crystal & space group & system & method & remark & Fermi contact term of the ¹¹⁹Sn hyperfine interaction [MHz] & A$_{dip}$(¹¹⁹Sn) (A∥ = A$_{iso}$ + 2A_dip) [MHz] \\
\hline
rutile SnO2 & P42/mnm & Ag on Sn's site, charge -1, spin 1, about D2h symmetry, nucleus: Sn with 6 O at 2.02 to 2.08 Å, 3.19 Å from the atom with the most spin, mean of 2 alike & DD-PBE0 on HSE06 geometries & the isotropic part lacks core polarization & 103 & -2.08 \\